Calculated properties

A neutral Pd vacancy (VPd) (site 2 of 3) in MoPd5 (#65) (36-site supercell) was studied in LDA, where its electronic density of states near the Fermi level (within about 0.4 eV) equals 0.963 states/eV per atom.
Ta4SiSe8 (#216) was studied in rVV10, where its electronic density of states near the Fermi level (within about 0.4 eV) equals 0.590 states/eV per atom.
A F atom occupying a N lattice site (FN) in Ca4Pd2N (#139) (1/5 substitution) was studied in r²SCAN, where its electronic density of states near the Fermi level (within about 0.4 eV) equals 0.444 states/eV per atom.
Within PBEsol, a neutral Cr vacancy (VCr) (next to 2 Co and 6 Cr) in Cr8Co (#139) (27-site supercell) is found to have an electronic density of states near the Fermi level (within about 0.4 eV) of 1.068 states/eV per atom, a DOS spin polarization near EF of 6.87 %, a net spin magnetisation per cell of 3.921 Bohr magnetons and a highest spin magnetic moment among all atomic sites of 1.205 Bohr magnetons.
A neutral Ga vacancy (VGa) in BaPt2Ga2 (#139) (25-site supercell) was studied in HSE06, where its electronic density of states near the Fermi level (within about 0.4 eV) equals 0.421 states/eV per atom.
Within HSE06, RhCo2 (#227) is found to have an electronic density of states near the Fermi level (within about 0.4 eV) of 0.404 states/eV per atom, a DOS spin polarization near EF of -48.18 % and a highest spin magnetic moment among all atomic sites of 2.217 Bohr magnetons.
A sheet of ZrSnTe4 was studied in r2SCAN+rVV10, where its electronic density of states near the Fermi level (within about 0.4 eV) equals 0.373 states/eV per atom.
Ti substituting for Y in YNiIn (P31m) (1 in 9) was studied in HSE06, where its electronic density of states near the Fermi level (within about 0.4 eV) equals 0.508 states/eV per atom.
Within r²SCAN, a Cl atom occupying a B lattice site (ClB) in YB6 (#221) (1/24 substitution) is found to have an electronic density of states near the Fermi level (within about 0.4 eV) of 0.134 states/eV per atom.
A Fe atom occupying a Pt lattice site (FePt) in moncheite (PtTe2) (1/9 substitution) was studied in HSE06, where its electronic density of states near the Fermi level (within about 0.4 eV) equals 0.202 states/eV per atom.
Within mBEEF, Pt3Ge2Si2 (#2) is found to have an electronic density of states near the Fermi level (within about 0.4 eV) of 0.291 states/eV per atom.
Within vdW-DF-cx, TaRhZn2 (#35) is found to have an electronic density of states near the Fermi level (within about 0.4 eV) of 0.465 states/eV per atom.
Within r²SCAN, SrMg4Pd2 (#136) is found to have an electronic density of states near the Fermi level (within about 0.4 eV) of 0.404 states/eV per atom.
Within HSE06, a Re atom occupying a Mo lattice site (ReMo) in NbMoCr4 (#216) (1/4 substitution) is found to have an electronic density of states near the Fermi level (within about 0.4 eV) of 0.868 states/eV per atom.
Within HSE06, Ti4CuNiAl6 (#164) is found to have an electronic density of states near the Fermi level (within about 0.4 eV) of 0.367 states/eV per atom, a DOS spin polarization near EF of -30.17 % and a highest spin magnetic moment among all atomic sites of 1.033 Bohr magnetons.
La2RuSi (#160) was studied in r²SCAN (remark: doubtful: the average over energy may be far from the value at the Fermi level itself, and can even change the other way), where its electronic density of states near the Fermi level (within about 0.4 eV) equals 0.994 states/eV per atom.
Within HSE06, La2Rh3Zn (#166) is found to have an electronic density of states near the Fermi level (within about 0.4 eV) of 0.364 states/eV per atom.
Within SG4, tetragonal Pt3Al (#127) is found to have an electronic density of states near the Fermi level (within about 0.4 eV) of 0.537 states/eV per atom.
A Mo atom occupying a Pt lattice site (MoPt) in L12 FePt3 (#221) (1/24 substitution) was studied in r2SCAN-L (remark: not the ground state; doubtful), where its electronic density of states near the Fermi level (within about 0.4 eV) equals 0.914 states/eV per atom, its DOS spin polarization near EF equals -38.57 %, its net spin magnetisation per cell equals 31.84 Bohr magnetons and its highest spin magnetic moment among all atomic sites equals 3.251 Bohr magnetons.
Within r2SCAN+rVV10, a neutral Se vacancy (VSe) (site 7 of 8) in Nb2WMoSe8 (#1) (24-site supercell) (remark: doubtful: the average over energy may be far from the value at the Fermi level itself, and can even change the other way) is found to have an electronic density of states near the Fermi level (within about 0.4 eV) of 0.342 states/eV per atom.
Within TASK, O substituting for C (site 4 of 6) in Ti2Ta2AlC3 (P3m1) (16.7% O) is found to have an electronic density of states near the Fermi level (within about 0.4 eV) of 0.306 states/eV per atom.
Within rVV10, a vanadium atom occupying a Ta lattice site (site 2 of 2) in Ta2WMoSe8 (#156) (1/6 substitution) is found to have an electronic density of states near the Fermi level (within about 0.4 eV) of 0.329 states/eV per atom, a DOS spin polarization near EF of -3.61 %, a net spin magnetisation per cell of 2.492 Bohr magnetons and a highest spin magnetic moment among all atomic sites of 1.290 Bohr magnetons.
Within PBEsol, a Mo atom occupying a Fe lattice site (MoFe) (site 1 of 2) in Fe3O4 (#63) (1/18 substitution) (remark: not the ground state; doubtful: the cells may be in different spin or electronic states, so their differences needn't come from the stated change) is found to have an electronic density of states near the Fermi level (within about 0.4 eV) of 0.739 states/eV per atom, a DOS spin polarization near EF of -62.67 %, a net spin magnetisation per cell of 59 Bohr magnetons and a highest spin magnetic moment among all atomic sites of 3.627 Bohr magnetons.
SrLa5Au6 (#65) was studied in HISS, where its electronic density of states near the Fermi level (within about 0.4 eV) equals 0.602 states/eV per atom.